First-principles data

Compound; Case; Method; Remark; Result
F–H bond cleavage in HF* on Si-terminated C54-TiSi2(111) precovered to 15.4 F per nm²; slab cell with a surface area of 1.36 nm²; harmonic transition-state theory on optB88-vdW//rev-vdW-DF2; "the same calculation in rev-vdW-DF2 missed its lab check on clean surfaces' barriers; the surface itself rearranges; the layer rearranges into a lower form than its reference; the layer has a lower arrangement that the search missed; counts from the reactant's rearranged layer; may include a further rebuilding of the surface"; "200 °C forward rate constant, log10(k/s⁻¹) 7.2; 300 °C forward rate constant, log10(k/s⁻¹) 8.0; 400 °C forward rate constant, log10(k/s⁻¹) 8.6"
the gas-phase dissociative electron attachment e⁻ + Y(NH2)(NMe2)2 → Y(NH2)(NMe2)⁻ + NMe2; -; ωB97M-V//ωB97X-D3(BJ); not checked against measurements; thermochemical threshold E_th(0 K) 2.86 eV